With DFT-r2SCAN, we obtain for tetragonal AgNaO in No. 139 (for T = 300 K) a grain-interior phonon thermal conductivity parallel to a at 100 nm grain size of 3.1 W m-1 K-1, an intragranular κ_lat along the b axis (grain size 100 nm) of 3.1 W m-1 K-1 and an intragrain lattice thermal conductivity along c for a grain size of 100 nm of 4.1 W m-1 K-1.
With r2SCAN+rVV10, we obtain for ZnBeTe2 in I-42d (at 300 K) a grain-interior phonon thermal conductivity parallel to a at 100 nm grain size of 6.7 W m-1 K-1, an intragranular κ_lat along the b axis (grain size 100 nm) of 6.7 W m-1 K-1 and an intragrain lattice thermal conductivity along c for a grain size of 100 nm of 5.6 W m-1 K-1.
With DFT-r2SCAN, we obtain for BaPdRhO6 in P312 (at 600 K) a grain-interior phonon thermal conductivity parallel to a at 100 nm grain size of 3.1 W m-1 K-1, an intragranular κ_lat along the b axis (grain size 100 nm) of 3.1 W m-1 K-1 and an intragrain lattice thermal conductivity along c for a grain size of 100 nm of 1.2 W m-1 K-1.
With r2SCAN+rVV10, we obtain for tetragonal AlInZnSe₄ in No. 82 (for T = 600 K) a grain-interior phonon thermal conductivity parallel to a at 100 nm grain size of 1.8 W m-1 K-1, an intragranular κ_lat along the b axis (grain size 100 nm) of 1.8 W m-1 K-1 and an intragrain lattice thermal conductivity along c for a grain size of 100 nm of 2.2 W m-1 K-1.
Calculations on tetragonal TiCu₂Rb₂S₄ in No. 132 (for T = 300 K) with DFT-r2SCAN yield a grain-interior phonon thermal conductivity parallel to a at 100 nm grain size of 1.8 W m-1 K-1, an intragranular κ_lat along the b axis (grain size 100 nm) of 1.8 W m-1 K-1 and an intragrain lattice thermal conductivity along c for a grain size of 100 nm of 0.96 W m-1 K-1.
Calculations on ZnSnSbP in I212121 (at 600 K) with r2SCAN+rVV10 yield a grain-interior phonon thermal conductivity parallel to a at 100 nm grain size of 3.3 W m-1 K-1, an intragranular κ_lat along the b axis (grain size 100 nm) of 3.6 W m-1 K-1 and an intragrain lattice thermal conductivity along c for a grain size of 100 nm of 2.5 W m-1 K-1.
With r2SCAN+rVV10, we obtain for tetragonal SnGeSe₄ in No. 112 (for T = 600 K) a grain-interior phonon thermal conductivity parallel to a at 100 nm grain size of 0.67 W m-1 K-1, an intragranular κ_lat along the b axis (grain size 100 nm) of 0.67 W m-1 K-1 and an intragrain lattice thermal conductivity along c for a grain size of 100 nm of 0.82 W m-1 K-1.
Calculations on defect stannite Ga₂ZnSe₄ (for T = 600 K) with DFT-r2SCAN yield a grain-interior phonon thermal conductivity parallel to a at 100 nm grain size of 3.1 W m-1 K-1, an intragranular κ_lat along the b axis (grain size 100 nm) of 3.1 W m-1 K-1 and an intragrain lattice thermal conductivity along c for a grain size of 100 nm of 2.3 W m-1 K-1.
Calculations on Mg2CdO3 in P-3m1 (at 600 K) with DFT-r2SCAN yield a grain-interior phonon thermal conductivity parallel to a at 100 nm grain size of 4.9 W m-1 K-1, an intragranular κ_lat along the b axis (grain size 100 nm) of 4.9 W m-1 K-1 and an intragrain lattice thermal conductivity along c for a grain size of 100 nm of 2.4 W m-1 K-1.
Calculations on CaAl2As2 in R-3m (at 600 K) with DFT-r2SCAN yield a grain-interior phonon thermal conductivity parallel to a at 100 nm grain size of 5.2 W m-1 K-1, an intragranular κ_lat along the b axis (grain size 100 nm) of 5.2 W m-1 K-1 and an intragrain lattice thermal conductivity along c for a grain size of 100 nm of 4.0 W m-1 K-1.
With DFT-r2SCAN, we obtain for tetragonal ZnAgY₂As₂O₂ in No. 115 (for T = 300 K) (remark: metallic, and in good metals electrons carry most of the heat; the lattice part leaves out scattering by electrons, so may be too high) a grain-interior phonon thermal conductivity parallel to a at 100 nm grain size of 2.5 W m-1 K-1, an intragranular κ_lat along the b axis (grain size 100 nm) of 2.5 W m-1 K-1 and an intragrain lattice thermal conductivity along c for a grain size of 100 nm of 0.43 W m-1 K-1.
Calculations on monoclinic Sn₂Cd₂Sb₃As in No. 5 (for T = 600 K) with r2SCAN+rVV10 yield a grain-interior phonon thermal conductivity parallel to a at 100 nm grain size of 1.1 W m-1 K-1, an intragranular κ_lat along the b axis (grain size 100 nm) of 1.2 W m-1 K-1 and an intragrain lattice thermal conductivity along c for a grain size of 100 nm of 1.2 W m-1 K-1.
Calculations on monoclinic ScSeS in No. 12 (for T = 600 K) with DFT-r2SCAN yield a grain-interior phonon thermal conductivity parallel to a at 100 nm grain size of 0.82 W m-1 K-1, an intragranular κ_lat along the b axis (grain size 100 nm) of 3.2 W m-1 K-1 and an intragrain lattice thermal conductivity along c for a grain size of 100 nm of 3.8 W m-1 K-1.
Calculations on monoclinic FeAgF₅ in No. 15 (for T = 300 K) with r2SCAN+U yield a grain-interior phonon thermal conductivity parallel to a at 100 nm grain size of 2.1 W m-1 K-1, an intragranular κ_lat along the b axis (grain size 100 nm) of 2.4 W m-1 K-1 and an intragrain lattice thermal conductivity along c for a grain size of 100 nm of 2.1 W m-1 K-1.
Calculations on monoclinic Co₄SrO₈ in No. 12 (for T = 600 K) with r2SCAN+U yield a grain-interior phonon thermal conductivity parallel to a at 100 nm grain size of 13 W m-1 K-1, an intragranular κ_lat along the b axis (grain size 100 nm) of 14 W m-1 K-1 and an intragrain lattice thermal conductivity along c for a grain size of 100 nm of 4.2 W m-1 K-1.
Calculations on hexagonal HfBaSi₃O₉ in No. 188 (for T = 600 K) with DFT-r2SCAN yield a grain-interior phonon thermal conductivity parallel to a at 100 nm grain size of 1.2 W m-1 K-1, an intragranular κ_lat along the b axis (grain size 100 nm) of 1.2 W m-1 K-1 and an intragrain lattice thermal conductivity along c for a grain size of 100 nm of 1.7 W m-1 K-1.
Calculations on trigonal ZnCdSr₂O₂S₂ in No. 156 (for T = 300 K) with DFT-r2SCAN yield a grain-interior phonon thermal conductivity parallel to a at 100 nm grain size of 3.4 W m-1 K-1, an intragranular κ_lat along the b axis (grain size 100 nm) of 3.4 W m-1 K-1 and an intragrain lattice thermal conductivity along c for a grain size of 100 nm of 1.6 W m-1 K-1.
With r2SCAN+U, we obtain for rhombohedral NiPtB₂O₆ in No. 148 (for T = 300 K) a grain-interior phonon thermal conductivity parallel to a at 100 nm grain size of 17 W m-1 K-1, an intragranular κ_lat along the b axis (grain size 100 nm) of 17 W m-1 K-1 and an intragrain lattice thermal conductivity along c for a grain size of 100 nm of 9.7 W m-1 K-1.
Calculations on monoclinic VCr₂Se₄ in No. 12 (for T = 300 K) with DFT-r2SCAN yield a grain-interior phonon thermal conductivity parallel to a at 100 nm grain size of 4.5 W m-1 K-1, an intragranular κ_lat along the b axis (grain size 100 nm) of 7.2 W m-1 K-1 and an intragrain lattice thermal conductivity along c for a grain size of 100 nm of 5.3 W m-1 K-1.
With r2SCAN+rVV10, we obtain for rhombohedral InLaBa₃S₆ in No. 167 (for T = 600 K) a grain-interior phonon thermal conductivity parallel to a at 100 nm grain size of 0.76 W m-1 K-1, an intragranular κ_lat along the b axis (grain size 100 nm) of 0.76 W m-1 K-1 and an intragrain lattice thermal conductivity along c for a grain size of 100 nm of 1.1 W m-1 K-1.
Calculations on monoclinic Au₂LaO₄ in No. 15 (for T = 300 K) with DFT-r2SCAN yield a grain-interior phonon thermal conductivity parallel to a at 100 nm grain size of 5.2 W m-1 K-1, an intragranular κ_lat along the b axis (grain size 100 nm) of 5.3 W m-1 K-1 and an intragrain lattice thermal conductivity along c for a grain size of 100 nm of 5.1 W m-1 K-1.
With DFT-r2SCAN, we obtain for triclinic Bi₂La₄O₉ in No. 1 (for T = 300 K) a grain-interior phonon thermal conductivity parallel to a at 100 nm grain size of 1.1 W m-1 K-1, an intragranular κ_lat along the b axis (grain size 100 nm) of 1.2 W m-1 K-1 and an intragrain lattice thermal conductivity along c for a grain size of 100 nm of 0.91 W m-1 K-1.
With DFT-r2SCAN, we obtain for PtCrSnO6 in P42nm (at 600 K) a grain-interior phonon thermal conductivity parallel to a at 100 nm grain size of 7.2 W m-1 K-1, an intragranular κ_lat along the b axis (grain size 100 nm) of 7.2 W m-1 K-1 and an intragrain lattice thermal conductivity along c for a grain size of 100 nm of 6.5 W m-1 K-1.
With DFT-r2SCAN, we obtain for GdCu2O4 in C2/c (at 300 K) a grain-interior phonon thermal conductivity parallel to a at 100 nm grain size of 7.2 W m-1 K-1, an intragranular κ_lat along the b axis (grain size 100 nm) of 8.3 W m-1 K-1 and an intragrain lattice thermal conductivity along c for a grain size of 100 nm of 7.2 W m-1 K-1.